post-reactive complex for Rh(C2H5)2Cl + Zn(C2H5)2 → Rh(C2H5)3 + Zn(C2H5)Cl (ligand exchange, gas phase), multiplicity = 1 by ωB97X-D3(BJ) -> ΔS with respect to the free reactants at 298 K and 1 bar -214.8 J/(mol K), length of the additional Rh-Zn bond between the two reactants 2.50 Å, bond order (Mayer) of the additional Rh···Zn bonding interaction between the reactants 0.22, length of the additional Rh-C bond between the two reactants 2.37 Å, bond order (Mayer) of the additional Rh···C bonding interaction between the reactants 0.21, length of the additional Rh-H bond between the two reactants 1.94 Å
the product complex of the gas-phase ligand exchange WH3F3 + SiH4 → WH4F2 + SiH3F, singlet by ωB97X-D3(BJ) -> ΔS with respect to the free reactants at 298 K and 1 bar -133.3 J/(mol K), net Hirshfeld charge on the first reactant moiety -0.11 e